Calculated properties

According to r2SCAN meta-GGA, an In atom (neighbours O at 2.13, 2.18, 2.20 and 2.33 Å; nearest metal Zn at 3.07 Å; 2.33 Å from the defect) with the most spin in its sphere at an O vacancy with one H 2.5 Å away (charge 0; as H on metal; the missing O was bonded to 2 In and 2 Zn; the metals nearest to the vacant site are In at 2.3 Å, Zn at 2.4 Å, Zn at 2.4 Å, In at 2.8 Å and Zn at 2.9 Å) in InGaZnO4 in the amorphous state (remark: not checked against measurements; a learned potential made the glass; it may ionize in a larger cell; this method's Ga and In couplings were 30 to 70% too small in two measured radicals; the isotropic part lacks core polarization; this form is never the stable one in HSE06) has an a_iso(¹¹⁵In) of 5225 MHz, a principal ¹¹⁵In hyperfine coupling constant of least magnitude of 5192 MHz, an intermediate-magnitude principal value of the ¹¹⁵In hyperfine tensor of 5199 MHz and a principal hyperfine parameter A_ii of ¹¹⁵In (largest in magnitude) of 5284 MHz.